{"compound": "gas-phase dissociative electron attachment e⁻ + InMe2(SH) → InMe2⁻ + SH", "method": "CCSD(T)//ωB97X-D3(BJ)", "remark": "not checked against measurements", "0 K thermochemical threshold energy [eV]": 2.10}
{"compound": "gas-phase ion-pair formation e⁻ + GeH2(NMe2) → GeH2⁻ + NMe2⁺ + e⁻", "method": "ωB97M-V//ωB97X-D3(BJ)", "remark": "not checked against measurements; a ground state's spin is unsure; the ion is taken intact, though it has a lower isomer", "0 K thermochemical threshold energy [eV]": 9.82}
{"compound": "gas-phase dissociative electron attachment e⁻ + GeMe3(StBu) → GeMe3 + StBu⁻", "method": "B2GP-PLYP-D3(BJ)//ωB97X-D3(BJ)", "remark": "not checked against measurements", "0 K thermochemical threshold energy [eV]": 1.45}
{"compound": "gas-phase dissociative ionization e⁻ + Ni(CO)3(NMe3) → Ni(CO)2(NMe3)⁺ + CO + 2 e⁻", "method": "r2SCAN-D4//ωB97X-D3(BJ)", "remark": "not checked against measurements; the double hybrid and the other functionals disagree", "0 K thermochemical threshold energy [eV]": 8.45}
{"compound": "the gas-phase dissociative ionization e⁻ + RuCl(CO)3 → Ru(CO)3⁺ + Cl + 2 e⁻", "method": "CCSD(T)//ωB97X-D3(BJ)", "remark": "not checked against measurements", "0 K thermochemical threshold energy [eV]": 10.96}
{"compound": "dissociation of an isolated GeCl2 molecule into GeCl and Cl⁻ upon capture of a free electron", "method": "r2SCAN-D4//ωB97X-D3(BJ)", "remark": "not checked against measurements", "0 K thermochemical threshold energy [eV]": 0.55}
{"compound": "the gas-phase ion-pair formation e⁻ + C2HF5 → CF3⁻ + CHF2⁺ + e⁻", "system": "parent molecule: pentafluoroethane", "method": "PBE0-D3(BJ)//ωB97X-D3(BJ)", "remark": "not checked against measurements", "0 K thermochemical threshold energy [eV]": 11.14}
{"compound": "gas-phase dissociative ionization e⁻ + c-C3F6 → C3F5 (SMILES F[C]1C(F)(F)C1(F)F) + F⁺ + 2 e⁻", "system": "parent molecule: hexafluorocyclopropane", "method": "B2GP-PLYP-D3(BJ)//ωB97X-D3(BJ)", "remark": "this method's mean absolute error is over its lab check's limit", "0 K thermochemical threshold energy [eV]": 22.28}
{"compound": "gas-phase dissociative electron attachment e⁻ + tBuNH2 → (CH3)2CNH2 + CH3⁻", "system": "parent molecule: tert-butylamine", "method": "B2GP-PLYP-D3(BJ)//ωB97X-D3(BJ)", "remark": "not checked against measurements", "0 K thermochemical threshold energy [eV]": 3.38}
{"compound": "reaction ClCN(g) + e⁻ → CN⁺(g) + Cl(g) + 2e⁻", "system": "parent molecule: cyanogen chloride", "method": "PBE0-D3(BJ)//ωB97X-D3(BJ)", "0 K thermochemical threshold energy [eV]": 18.50}
{"compound": "gas-phase ion-pair formation e⁻ + Co(allyl)(CO)2 → Co(allyl)(CO)⁻ + CO⁺ + e⁻", "method": "r2SCAN-D4//ωB97X-D3(BJ)", "remark": "not checked against measurements; the double hybrid and the other functionals disagree", "0 K thermochemical threshold energy [eV]": 14.73}
{"compound": "gas-phase dissociative electron attachment e⁻ + BH2(OiPr) → BH2⁻ + OiPr", "method": "r2SCAN-D4//ωB97X-D3(BJ)", "remark": "not checked against measurements; a ground state's spin is unsure", "0 K thermochemical threshold energy [eV]": 5.27}